Calculated properties

ωB97X-D3(BJ) predicts that gaseous Rh(OAc)3⁻ (doublet, anion of: tris(acetato)rhodium) has a minimum Rh–O distance between central atom and ligand of 2.036 angstrom, a max. central atom-ligand distance d(Rh-O) of 2.687 angstrom, a minimum O-Rh-O angle of 54 deg and a widest O–Rh–O angle of 167 deg.